DFT results

harmonic transition-state theory on rev-vdW-DF2 gives cleavage of a bond to I in SiIN(C(CH3)(NCH3))(CH3)* forming SiN(C(CH3)(NCH3))(CH3)* and I* on CoSi(100) terminated by a mixed Co/Si layer (remark: this method missed its lab check on barriers; an adsorbate has partly split; close to its periodic image, so may depend on the cell's size) a log10 of the forward rate constant in s⁻¹ at 200 °C of 11.2, a log10 of the forward rate constant in s⁻¹ at 300 °C of 11.5 and a log10 of the forward rate constant in s⁻¹ at 400 °C of 11.8.
harmonic transition-state theory on RPBE//rev-vdW-DF2 gives Zn(C2H5)2Cl(a) → Zn(C2H5)2(a) + Cl(a) on the Ru(0001) facet (remark: a reactant or product has no intact minimum; further bonds break past the saddle) a log10 of the forward rate constant in s⁻¹ at 200 °C of 11.5, a log10 of the forward rate constant in s⁻¹ at 300 °C of 11.7 and a log10 of the forward rate constant in s⁻¹ at 400 °C of 11.8.
harmonic transition-state theory on r²SCAN+rVV10//rev-vdW-DF2 predicts that the reaction Al(Me-amd)I2* → Al(Me-amd)I* + I* on Al/Co-terminated CoAl(110) (Me-amd: N,N'-dimethylacetamidinate) (remark: the same calculation in rev-vdW-DF2 missed its lab check on barriers; an adsorbate has partly split; the slab's lower magnetic state isn't used) has a log10 of the forward rate constant in s⁻¹ at 200 °C of 10.4, a log10 of the forward rate constant in s⁻¹ at 300 °C of 10.8 and a log10 of the forward rate constant in s⁻¹ at 400 °C of 11.1.
harmonic transition-state theory on RPBE//rev-vdW-DF2 predicts that the reaction Ti(CH3)(Cp)* → Ti(Cp)* + CH3* on N/Ti-terminated TiN(100) (remark: the saddle has no imaginary mode on a rigid slab) has a log10 of the forward rate constant in s⁻¹ at 200 °C of 2.3, a log10 of the forward rate constant in s⁻¹ at 300 °C of 4.2, a log10 of the forward rate constant in s⁻¹ at 400 °C of 5.6 and a log10 kb (s⁻¹ per site, unit coverages) at 300 °C of 8.5.
harmonic transition-state theory on rev-vdW-DF2 predicts that the surface reaction TiCl2_ads → TiCl_ads + Cl_ads on C54-type TiSi2(131) terminated by both Si and Ti atoms (axis convention a < b < c) (remark: this method missed its lab check on barriers; the saddle has no imaginary mode on a rigid slab) has a log10 of the forward rate constant in s⁻¹ at 200 °C of 0.5, a log10 of the forward rate constant in s⁻¹ at 300 °C of 2.7, a log10 of the forward rate constant in s⁻¹ at 400 °C of 4.2 and a log10 kb (s⁻¹ per site, unit coverages) at 300 °C of 9.6.
harmonic transition-state theory on r²SCAN+rVV10//rev-vdW-DF2 predicts that the reaction Al(CH3)3Cl* → Al(CH3)2Cl* + CH3* on Al/Ir-terminated IrAl(110) (remark: the same calculation in rev-vdW-DF2 missed its lab check on barriers) has a log10 of the forward rate constant in s⁻¹ at 200 °C of 11.7, a log10 of the forward rate constant in s⁻¹ at 300 °C of 11.8, a log10 of the forward rate constant in s⁻¹ at 400 °C of 12.0 and a log10 kb (s⁻¹ per site, unit coverages) at 300 °C of 2.2.
harmonic transition-state theory on rev-vdW-DF2 gives the reaction CN* → C* + N* on Ir(111) precovered with 7.8 CH per nm² (simulation cell of 1.03 nm² in the surface plane) (remark: this method missed its lab check on clean surfaces' barriers; the barrier may be too high, as the path starts above the reactants' lowest state) a log10 of the forward rate constant in s⁻¹ at 200 °C of -19.4, a log10 of the forward rate constant in s⁻¹ at 300 °C of -13.9, a log10 of the forward rate constant in s⁻¹ at 400 °C of -10.1 and a log10 kb (s⁻¹ per site, unit coverages) at 300 °C of -2.7.
harmonic transition-state theory on RPBE//rev-vdW-DF2 gives the reaction Mo(N(CH3)2)3(NH3)* → Mo(N(CH3)2)3* + NH3* on Mo/N-terminated β-Mo2N(001) a log10 of the forward rate constant in s⁻¹ at 200 °C of 10.3, a log10 of the forward rate constant in s⁻¹ at 300 °C of 10.8 and a log10 of the forward rate constant in s⁻¹ at 400 °C of 11.2.
harmonic transition-state theory on RPBE//rev-vdW-DF2 predicts that the decomposition of surface-bound AlH2(CH3) to surface-bound AlH2 and CH3 on aluminum-terminated Al3Ti(110) has a log10 of the forward rate constant in s⁻¹ at 200 °C of 6.3, a log10 of the forward rate constant in s⁻¹ at 300 °C of 7.4, a log10 of the forward rate constant in s⁻¹ at 400 °C of 8.2, a log10 kb (s⁻¹ per site, unit coverages) at 300 °C of 11.1 and a log10 of the reaction probability per incident gas molecule at 300 °C of 0.0.
harmonic transition-state theory on optB88-vdW//rev-vdW-DF2 gives the reaction Co(CH3CH(CH3)NC(CH2)NCH(CH3)CH3)(iPr-amd)* → Co(iPr-amd)* + CH3CH(CH3)NC(CH2)NCH(CH3)CH3* on Si-terminated CoSi2(111) (iPr-amd: N,N'-diisopropylacetamidinate) (remark: the same calculation in rev-vdW-DF2 missed its lab check on barriers) a log10 of the forward rate constant in s⁻¹ at 200 °C of 6.6, a log10 of the forward rate constant in s⁻¹ at 300 °C of 7.7, a log10 of the forward rate constant in s⁻¹ at 400 °C of 8.5 and a log10 kb (s⁻¹ per site, unit coverages) at 300 °C of -7.2.
harmonic transition-state theory on rev-vdW-DF2 gives CH2N(a) → CH2(a) + N(a) on the Mo(111) facet (remark: this method missed its lab check on barriers) a log10 of the forward rate constant in s⁻¹ at 200 °C of 6.3, a log10 of the forward rate constant in s⁻¹ at 300 °C of 7.5, a log10 of the forward rate constant in s⁻¹ at 400 °C of 8.4 and a log10 kb (s⁻¹ per site, unit coverages) at 300 °C of 2.0.
harmonic transition-state theory on RPBE//rev-vdW-DF2 gives the surface reaction CH3CHC(O)CHCHCHCH(ads) + O(ads) → CH3CHC(O)CHCHCHC(ads) + OH(ads) on Rh(111) a base-10 logarithm of the per-site forward rate constant in s⁻¹ at 200 °C and unit coverages of 0.7, a base-10 logarithm of the per-site forward rate constant in s⁻¹ at 300 °C and unit coverages of 3.0, a base-10 logarithm of the per-site forward rate constant in s⁻¹ at 400 °C and unit coverages of 4.6 and a log10 kb (s⁻¹ per site, unit coverages) at 300 °C of 4.1.
harmonic transition-state theory on optB88-vdW//rev-vdW-DF2 predicts that H atom transfer from adsorbed CH3CC to the Si-terminated NiSi2(111) surface, leaving CH2CC* (remark: the same calculation in rev-vdW-DF2 missed its lab check on barriers) has a log10 of the forward rate constant in s⁻¹ at 200 °C of 0.7, a log10 of the forward rate constant in s⁻¹ at 300 °C of 2.7, a log10 of the forward rate constant in s⁻¹ at 400 °C of 4.1 and a log10 kb (s⁻¹ per site, unit coverages) at 300 °C of 3.8.
harmonic transition-state theory on optB88-vdW//rev-vdW-DF2 gives the reaction Ru(C6H6)(chd)* → Ru(cyclo[CCHCHCHCHCH])(chd)* + H* on Ru/Si-terminated CsCl-type RuSi(110) (chd: 1,3-cyclohexadiene) (remark: the same calculation in rev-vdW-DF2 missed its lab check on barriers; the barrier may be too low, as DFT didn't follow the whole path) a log10 of the forward rate constant in s⁻¹ at 200 °C of 7.6, a log10 of the forward rate constant in s⁻¹ at 300 °C of 8.4, a log10 of the forward rate constant in s⁻¹ at 400 °C of 9.0, a log10 kb (s⁻¹ per site, unit coverages) at 300 °C of -3.2 and a log10 of the reaction probability per incident gas molecule at 300 °C of -1.5.
harmonic transition-state theory on rev-vdW-DF2 predicts that the reaction HCN* → CH* + N* on W(110) (remark: this method missed its lab check on barriers) has a log10 of the forward rate constant in s⁻¹ at 200 °C of 3.3, a log10 of the forward rate constant in s⁻¹ at 300 °C of 5.0, a log10 of the forward rate constant in s⁻¹ at 400 °C of 6.3, a log10 kb (s⁻¹ per site, unit coverages) at 300 °C of -2.7 and a log10 of the reaction probability per incident gas molecule at 300 °C of 0.0.
harmonic transition-state theory on rev-vdW-DF2 gives the reaction ScCpCl* → Sc(Cp)* + Cl* on Al/Sc-terminated Al3Sc(111) (remark: this method missed its lab check on barriers; the saddle has no imaginary mode on a rigid slab) a log10 of the forward rate constant in s⁻¹ at 200 °C of 4.9, a log10 of the forward rate constant in s⁻¹ at 300 °C of 6.2, a log10 of the forward rate constant in s⁻¹ at 400 °C of 7.1 and a log10 kb (s⁻¹ per site, unit coverages) at 300 °C of 12.2.
harmonic transition-state theory on r²SCAN+rVV10//rev-vdW-DF2 gives the reaction CoCp(CO)2* + O* → CoCp(CO)* + CO2* on Co(0001) (remark: the same calculation in rev-vdW-DF2 missed its lab check on barriers; its magnetic state may differ from rev-vdW-DF2's; only an estimate, as no saddle converged) a base-10 logarithm of the per-site forward rate constant in s⁻¹ at 200 °C and unit coverages of 4.7, a base-10 logarithm of the per-site forward rate constant in s⁻¹ at 300 °C and unit coverages of 6.2, a base-10 logarithm of the per-site forward rate constant in s⁻¹ at 400 °C and unit coverages of 7.3 and a log10 kb (s⁻¹ per site, unit coverages) at 300 °C of 11.5.
harmonic transition-state theory on rev-vdW-DF2 predicts that the reaction Al(N(CH3)3)* → Al* + N(CH3)3* on Al-terminated θ-CuAl2(001) (remark: this method missed its lab check on barriers) has a log10 of the forward rate constant in s⁻¹ at 200 °C of 9.2, a log10 of the forward rate constant in s⁻¹ at 300 °C of 9.9, a log10 of the forward rate constant in s⁻¹ at 400 °C of 10.4 and a log10 kb (s⁻¹ per site, unit coverages) at 300 °C of 8.7.
harmonic transition-state theory on r²SCAN+rVV10//rev-vdW-DF2 gives the reaction Ta(N(CH3)2)2* → Ta(CH3NCH2)(N(CH3)2)* + H* on Si-terminated TaSi2(10-12) (remark: the same calculation in rev-vdW-DF2 missed its lab check on barriers; the barrier may be too low, as DFT didn't follow the whole path) a log10 of the forward rate constant in s⁻¹ at 200 °C of 0.4, a log10 of the forward rate constant in s⁻¹ at 300 °C of 2.5, a log10 of the forward rate constant in s⁻¹ at 400 °C of 4.0 and a log10 kb (s⁻¹ per site, unit coverages) at 300 °C of 2.2.
harmonic transition-state theory on optB88-vdW//rev-vdW-DF2 gives scission of AlBr3* into AlBr2* and Br* on γ-TiAl(110) terminated by Al (remark: the same calculation in rev-vdW-DF2 missed its lab check on barriers) a log10 of the forward rate constant in s⁻¹ at 200 °C of 11.7, a log10 of the forward rate constant in s⁻¹ at 300 °C of 11.9, a log10 of the forward rate constant in s⁻¹ at 400 °C of 12.0, a log10 kb (s⁻¹ per site, unit coverages) at 300 °C of 11.8 and a log10 of the reaction probability per incident gas molecule at 300 °C of 0.0.
harmonic transition-state theory on RPBE//rev-vdW-DF2 gives SiH2I2(a) → SiH2I(a) + I(a) on the Cu(111) facet (remark: an adsorbate has partly split; it probably has a faster way to split) a log10 of the forward rate constant in s⁻¹ at 200 °C of 12.2, a log10 of the forward rate constant in s⁻¹ at 300 °C of 12.2 and a log10 of the forward rate constant in s⁻¹ at 400 °C of 12.2.
harmonic transition-state theory on r²SCAN+rVV10//rev-vdW-DF2 gives the reaction CH* → C* + H* on Ni/Si-terminated NiSi(111) precovered with 7.8 Si per nm² (1.16 nm² cell) (remark: the same calculation in rev-vdW-DF2 missed its lab check on clean surfaces' barriers; the surface itself rearranges) a log10 of the forward rate constant in s⁻¹ at 200 °C of -6.8, a log10 of the forward rate constant in s⁻¹ at 300 °C of -3.2, a log10 of the forward rate constant in s⁻¹ at 400 °C of -0.8 and a log10 kb (s⁻¹ per site, unit coverages) at 300 °C of 0.0.
harmonic transition-state theory on r²SCAN+rVV10//rev-vdW-DF2 predicts that N2H4* → NH2NH* + H* on Hf/N-terminated HfN(100) (remark: the same calculation in rev-vdW-DF2 missed its lab check on barriers; the program warned about an electronic state; the barrier may be too low, as DFT didn't follow the whole path) has a log10 of the forward rate constant in s⁻¹ at 200 °C of 7.3, a log10 of the forward rate constant in s⁻¹ at 300 °C of 8.2, a log10 of the forward rate constant in s⁻¹ at 400 °C of 8.9 and a log10 kb (s⁻¹ per site, unit coverages) at 300 °C of -3.0.
harmonic transition-state theory on RPBE//rev-vdW-DF2 gives the elementary step BBB* + * → B2* + B* on tetragonal MoSi2(112) with Si termination (remark: the saddle has no imaginary mode on a rigid slab; the surface itself rearranges; the barrier may be too low, as DFT didn't follow the whole path) a log10 of the forward rate constant in s⁻¹ at 200 °C of 0.9, a log10 of the forward rate constant in s⁻¹ at 300 °C of 3.0 and a log10 of the forward rate constant in s⁻¹ at 400 °C of 4.4.
harmonic transition-state theory on rev-vdW-DF2 predicts that the reaction SiHI2* → SiHI* + I* on Ni-terminated δ-Ni2Si(100) (axes b < a < c) (remark: this method missed its lab check on barriers; no saddle was found on the path; further bonds break past the saddle) has a log10 of the forward rate constant in s⁻¹ at 200 °C of 13.0, a log10 of the forward rate constant in s⁻¹ at 300 °C of 13.1, a log10 of the forward rate constant in s⁻¹ at 400 °C of 13.1 and a log10 kb (s⁻¹ per site, unit coverages) at 300 °C of 8.2.